At the transition-state theory on optB88-vdW//r2SCAN+rVV10 level, AsH3 adsorbed on SiOCH model surface of methylated a-SiO2 (2.8 Si-CH3/nm², 1.4 OH/nm²) (1.45 nm² surface unit cell) (remark: not checked against measurements; one patch of a glass that a learned potential made; the slab may have a lower form) shows an Arrhenius activation energy E_a,des for desorption of the intact molecule, T = 250 °C of 0.34 eV, a 150 °C rate constant for desorption as the intact molecule, as log10(k/s⁻¹) of 10.2, a 250 °C rate constant for desorption as the intact molecule, as log10(k/s⁻¹) of 11.0, a 350 °C rate constant for desorption as the intact molecule, as log10(k/s⁻¹) of 11.5 and a 450 °C rate constant for desorption as the intact molecule, as log10(k/s⁻¹) of 11.9.